Stillinger-Weber (force field) gives trigonal Cd8TeSe4S3 (#156) a Voigt–Reuss–Hill shear modulus of 32.59 GPa, a VRH Young's modulus of 81.57 GPa, a C11 of 99.93 GPa, a C12 of 34.38 GPa, a C13 of 29.91 GPa and a C33 of 104.2 GPa.
r2SCAN predicts that a calcium dopant on a cadmium site in chalcopyrite cadmium germanium arsenide (on 1 of 10 sublattice sites) has an a-axis lattice constant of 6.036 angstrom, a unit-cell parameter c of 11.22 angstrom, an average of the 4 shortest interatomic distances from the doping site of 2.807 angstrom and an atomic volume change ΔΩ/Ω_0 of 1.192 %.
r2SCAN predicts that tetragonal BaPtSnGe2 (#107) has an a-axis lattice constant of 4.733 angstrom and a unit-cell parameter c of 10.49 angstrom.
AM05 predicts that a neutral nickel self-interstitial in trigonal PdNiIn2Bi (#156) (30-atom supercell) has an electronic density of states near the Fermi level (within about 0.4 eV) of 0.493 states/eV per atom.
LDA predicts that a germanium dopant on a bismuth site in cubic Ag4BiSb (#216) (on 1 of 4 sublattice sites) has an electronic density of states near the Fermi level (within about 0.4 eV) of 0.399 states/eV per atom.
PBEsol gives orthorhombic Co2In3AgCu4 (#38) a V/N of 14.9 Å^3/atom.
WC predicts that monoclinic Rb3BAs2 (#15) has a computed largest energy gap near the Fermi level of 1.253 eV and a computed energy gap between occupied and unoccupied states of 1.253 eV.
HISS gives the monoclinic CrFe2Pd8 (100) surface (#12) (13.2 Å thick film) (remark: not the ground state; doubtful: it includes the strain energy of another functional's geometry) a surface energy of 1.57 J m⁻².
r2SCAN+SOC gives the orthorhombic CsRbTlSb (010) surface (#44) (12.4 Å thick film) (remark: doubtful: it includes the strain energy of another functional's geometry) a surface energy of 0.22 J m⁻².
vdW-DF-C09 gives the tetragonal TiMnO4 (100) surface (#119) (5.6 Å thick film) a computed energy gap of 0.00 eV.
HSE06 predicts that the monoclinic KNaRu2O6 (001) surface (#15) (3.4 Å thick film) (remark: not the ground state; doubtful: a missing or small moment may come from starting with too little spin, or none) has a computed energy gap of 0.96 eV.
HSEsol predicts that a neutral sulfur-on-silver antisite in orthorhombic AgMnTiS4 (#74) (28-atom supercell) has a M_tot per cell of 0.911 μ_B and a maximum local spin moment of 3.744 μ_B.
rVV10 gives a ruthenium dopant on a sulfur site in rhombohedral GaS (gallium(II) sulfide) (#166) (on 1 of 14 sublattice sites) (remark: doubtful: the cell isn't fully relaxed) an energy of substitution of 4.36 eV.
EAM (force field) gives tetragonal Co3Pt2Al (#123) a bulk modulus B of 170 GPa.
PBEsol gives a neutral nickel-on-platinum antisite (next to 2 Co, 10 Fe and 2 Ni) in orthorhombic Fe11Co2Pt2Ni (#25) (32 atoms per supercell, pure elements as reference) a formation enthalpy of 0.34 eV.
r2SCAN gives tetragonal ordered Sn0.8Ge0.2Se (#79) a computed energy gap of 0.55 eV.